First-principles data

- Mo(110) clean surface, reaction SiH2* → SiH* + H* (further dissociation; following SiH4 → SiH3* + H* and then SiH3* → SiH2* + H*; the grafted Si is bonded to four Mo of the surface), A = 1.12 nm² per surface cell: RPBE//r2SCAN+rVV10 (remark: not checked against measurements) energy of the products relative to the reactants -0.13 eV, reaction energy to the product, at the best site found -0.36 eV
- adsorbed O atom on the bare (111) surface of rhodium, 1.01 adsorbates per nm²: rev-vdW-DF2 (remark: the same calculation in r2SCAN+rVV10 missed its lab check) adsorption energy E_ads (negative = exothermic) -5.26 eV, adsorption energy referenced to half a gas-phase O2 molecule -2.17 eV